## Cs2Au3S2F (space group R-3m)
DFT (PBE) results
calculated band gap: 1.82 eV

## LiBO2 (lithium metaborate) (space group Pmc2_1)
DFT (PBE) results
magnetic moment per atom: 0.00 μ_B/atom

## LiCoMnO4 (space group Imma)
r2SCAN meta-GGA results
calculated density: 4.76 g cm⁻³
decomposition energy (negative if stable): -46 meV per atom
cohesive energy E_c: 4.91 eV per atom

## LiEuMgF5 (space group Amm2)
r2SCAN meta-GGA results
heat of formation: -3.72 eV per atom